Task: estimate the r2SCAN meta-GGA result for tetragonal Co$_3$V$_5$Y (space group I4/mmm, No. 139).
Answer: volume 14.2 Å³ per atom